| compound | space group | case | functional | remark | surface formation energy [J/m2] |
|---|---|---|---|---|---|
| HgTi2Br4 (0 1 0) surface | C2/m | film 5.2 angstroms in thickness | r²SCAN | - | 0.22 |
| Bi2GaIn6 (0 0 1) surface | C2/m | film 7.9 angstroms in thickness | GGA-PBEsol | - | 0.37 |
| Pd8Mg (1 0 0) surface | I4/mmm | film 16.5 angstroms in thickness | r²SCAN | - | 1.82 |
| Ba3Ge4 (1 0 0) surface | Immm | film 10.6 angstroms in thickness | PBEsol+D3(BJ) | doubtful: it includes the strain energy of another functional's geometry | 0.78 |
| Cd2OSe (1 1 0) surface | Cmc2_1 | film 10.8 angstroms in thickness | HSE06 | doubtful: it includes the strain energy of another functional's geometry | 0.42 |
| Zn2Mg2S3Te (0 1 0) surface | Cm | film 10.0 angstroms in thickness | r2SCAN+rVV10 | - | 0.52 |
| Pd2YSi (10-10) surface | P6_3/mmc | film 14.7 angstroms in thickness | PET-MAD-S 1.6 (machine-learned potential) | - | 1.86 |
| TlHg (1 1 0) surface | Pm-3m | film 5.3 angstroms in thickness | optB86b-vdW | doubtful: it includes the strain energy of another functional's geometry | 0.43 |
| VTa3Hf2C6 (1 0 0) surface | C2/m | film 14.1 angstroms in thickness | HSE06 | doubtful: it includes the strain energy of another functional's geometry | 3.71 |
| MgTiZn | P4/nmm | (100) surface, 7.9 Å film | MS-B86bl | doubtful: it includes the strain energy of another functional's geometry | 1.37 |
| RbO8 (1 0 0) surface | C2/m | film 10.5 angstroms in thickness | HSE06 | doubtful: it includes the strain energy of another functional's geometry | 0.03 |
| RuTiZr2N4 (0 1 0) surface | P2_1/m | film 8.0 angstroms in thickness | HSEsol | doubtful: it includes the strain energy of another functional's geometry | 2.71 |